Calculated properties

With transition-state theory on RPBE with PBEsol's prefactor, we obtain for a lone Pd adatom at a square-microfaceted A step on Hf(0001) (remark: the same calculation in r2SCAN+rVV10 missed its lab check on barriers; the slab's magnetism may be an artefact) a rate per path of descending the step by a hop (25 °C) of 8.2e-06 s⁻¹, a rate per path of descending the step by a hop (100 °C) of 0.027 s⁻¹, a rate per path of descending the step by a hop (250 °C) of 270 s⁻¹ and a rate per path of descending the step by a hop (400 °C) of 44000 s⁻¹.